Simulation summary

With HSE06+D3(BJ), we obtain for Hf3 S2 Se1 Ta1 Te5 (Pm) (+3% (010) biaxial strain, out-of-plane dimension fixed) a calculated E$_{gap}$ of 0.0 eV.

Calculations on beta-InSe (initial symmetry P63/mmc) with rVV10 yield a G$_{H}$ of 12.84 GPa, an isotropic Young's modulus in the Voigt–Reuss–Hill (VRH) scheme of 33.36 GPa, an elastic modulus C$_{11}$ of 58.58 GPa, an elastic modulus C$_{12}$ of 20.23 GPa, an elastic modulus C$_{13}$ of 14.33 GPa and an elastic modulus C$_{33}$ of 40.18 GPa.

With PBEsol+SOC, we obtain for Au1 Bi1 O1 S1 (Cmme) an electronic DOS in a window of about ±0.2 eV centered on the Fermi energy of 0.047 states/eV per atom.

Calculations on C1 Te2 (Pbcn) (+1.6% (001) biaxial strain, out-of-plane dimension fixed) with HSE06+D3 (remark: doubtful) yield an electron effective mass m* of 0.79 m0.

With SevenNet-0 (machine-learned potential), we obtain for Ag4Ba2SrCaBi4 (C2/m) a lowest zone-center optical phonon frequency (negative if imaginary) of 28.97 cm^-1.

With r2SCAN+rVV10, we obtain for Cs2Na2HfSe4 (C222) a calculated E$_{gap}$ of 3.0 eV.

With HSE06, we obtain for In1 Pd3 Zn2 (P4/mmm) an electronic DOS in a window of about ±0.2 eV centered on the Fermi energy of 0.254 states/eV per atom.

Calculations on W2CoPtNi2 (P4mm) with PBEsol yield a longitudinal sound velocity v$_{l}$ (polycrystalline) of 5.122 km s⁻¹, a polycrystalline transverse sound velocity of 2.587 km s⁻¹ and a θ$_{D}$ from the mean sound velocity of 368.4 K.

Calculations on Ta3B4 (Immm) (+4.5% shear strain between [100] and [001]) with MS0 yield an electronic DOS in a window of about ±0.2 eV centered on the Fermi energy of 0.253 states/eV per atom.

Calculations on Ta1 Ti3 V6 W2 (R-3m) (R-3m ordering, 12% unlike pairs) with r2SCAN yield a volume of 15 Å3/atom.

Calculations on Cr1 O12 W3 (I4mm) (same cell size and shape as W$_{3}$MoO$_{12}$) with PBEsol yield an optical reflectance for 589 nm light of 33.01 %, a refractive index at 589 nm of 2.810, a refractive index at 193 nm of 0.941 and an extinction coefficient k at 193 nm of 1.212.

Calculations on Ag6AsPS6 (R3) with PBEsol+D3(BJ) (remark: doubtful: it relaxed to a cell whose proportions differ from the given one's by over 8%) yield an electron effective mass m* of 0.73 m0.